Calculated properties

When the initial uptake of MoCl5 after the inhibitor 1,3-diisopropylimidazol-2-ylidene (100 Pa; a full layer wherever it stays) on adsorbate-free W(110) against non-crystalline Si₃N₄ with 4.3 NH₂ and 4.3 NH per square nanometre (precursor at 10 Pa) is calculated with transition-state theory on r²SCAN+rVV10 (no better than guessing on published processes) (remark: this method missed its lab check on sticking probabilities; first steps on ideal surfaces, not a film's selectivity; one patch of a glass that a learned potential made; the slab has a lower form; this approach missed its lab check on selectivity; uptake on Si3N4 may be too high; uptake on W(110) may be too high), the log10 of the uptake rate on W(110) over that on Si3N4 (250 °C) is 0.0, the log10 of the uptake rate on W(110) over that on Si3N4 (400 °C) is 0.1 and the log10 of the uptake rate on W(110) over that on Si3N4 (550 °C) is 0.5.